Simulation summary

compound & symmetry & method & calculated band gap [eV] \\
\hline
ordered InP$_{0.25}$Sb$_{0.75}$ & I$\bar{4}$2m, tetragonal & DFT-HSE06 & 0.5 \\